Simulation summary

SrAgCu2 (R3m, No. 160), (11-20)-oriented surface, 6.4 Å film
functional: GGA-PBEsol
work function: 3.64 eV

LaIrAs2, (11-20) film, about 10 Å thick (on the ordered crystal's own axes), with Y for the outermost La
functional: HSE
work function: 4.17 eV

In2VO5 (Cmcm), (001) surface, 5.1 Å film
functional: r²SCAN
work function: 3.27 eV

Zr4ZnGaC2 (P-6m2, No. 187), (11-20)-oriented surface, 4.9 Å film
functional: LDA
work function: 3.56 eV

Ti2NbVO8 (Imm2, No. 44), (100)-oriented surface, 9.8 Å film
functional: MS-B86bl
work function: 4.59 eV

La6Te3SeS2 (C2/m, No. 12), (010)-oriented surface, 12.9 Å film
functional: vdW-DF
remark: doubtful
work function: 2.37 eV

PtGaSi (P4/nmm, No. 129), (100)-oriented surface, 10.2 Å film
functional: HSE
work function: 4.71 eV

BaLaTe2 (R-3m, No. 166), (11-20)-oriented surface, 11.6 Å film
functional: r²SCAN
work function: 2.31 eV

Au6CuAl2 (Fmmm), (001) surface, 12.4 Å film
functional: r²SCAN
work function: 4.82 eV

PtNi2Cu3 (P-6m2, No. 187), (11-20)-oriented surface, 7.7 Å film
functional: HISS
remark: doubtful
work function: 4.47 eV

Bi5Se8 (F-43m), (001) surface, 6.0 Å film
functional: r2SCAN+D4+SOC
work function: 5.20 eV

IrRh2In3, (010)-cut slab, about 13 Å thick ({110} on the underlying cubic axes), with Tl for the outermost In
functional: SG4
work function: 4.45 eV

Zr3RhGa5 (P-62m, No. 189), (10-10)-oriented surface, 17.2 Å film
functional: GGA-PBEsol
work function: 3.63 eV

Ta3AsP2 (P-6m2, No. 187), (11-20)-oriented surface, 5.0 Å film
functional: r2SCAN+SOC
work function: 4.45 eV

Sc5Bi4Se (I4/mmm, No. 139), (110)-oriented surface, 11.7 Å film
functional: optPBE-vdW
work function: 4.10 eV

VSn2Se6 (P-31m, No. 162), 2D sheet, 2 layers
functional: LDA
work function: 5.85 eV

Hf3Ti3Ge2Si (P-62m, No. 189), (10-10)-oriented surface, 6.0 Å film
functional: vdW-DF3-opt2
work function: 4.10 eV

Ti3Ni (Cmcm, No. 63), (001)-oriented surface, 8.2 Å film
functional: HSE
work function: 3.80 eV

ZrRhAg2 (I4/mmm, No. 139), (100)-oriented surface, 5.7 Å film
functional: SG4
work function: 4.31 eV

ZrGe (Pnma, No. 62), (001)-oriented surface, 13.4 Å film
functional: GGA-PBEsol
work function: 3.82 eV

CoCu3Al4 (P4/mmm, No. 123), (110)-oriented surface, 6.2 Å film
functional: r2SCAN+rVV10
work function: 4.74 eV

Ca3RhSn3 (C2/m, No. 12), (110)-oriented surface, 8.4 Å film
functional: HSE
work function: 2.50 eV

VMoSi (P-62m, No. 189), (10-10)-oriented surface, 11.5 Å film
functional: r²SCAN
work function: 4.59 eV

Ag2Al (P4/nmm, No. 129), (100)-oriented surface, 8.6 Å film
functional: r2SCAN+SOC
work function: 4.11 eV

In3Se4 (C2/m, No. 12), (110)-oriented surface, 11.4 Å film
functional: HSE03
work function: 4.53 eV

BaCu2Al (R-3m, No. 166), (11-20)-oriented surface, 12.8 Å film
functional: HSE
work function: 2.92 eV

Ti5Te4 (I4/m, No. 87), (110)-oriented surface, 14.3 Å film
functional: r²SCAN
work function: 3.81 eV

TiMnGaC (P63mc), (10-10) surface, 7.7 Å film
functional: GGA-PBEsol
work function: 4.09 eV

Ta3Ni4 (I4/mmm, No. 139), (100)-oriented surface, 7.8 Å film
functional: SOGGA
work function: 4.08 eV

TiTaAl2C4 (C2/m), (010) surface, 4.6 Å film
functional: GGA-PBEsol
work function: 4.58 eV

IrAl6Si2 (P-62m, No. 189), (10-10)-oriented surface, 11.5 Å film
functional: mBEEF
remark: doubtful
work function: 3.80 eV

Ti3In, (10-10) film, about 10 Å thick, with Sn for the outermost In
functional: GGA-PBEsol
work function: 4.35 eV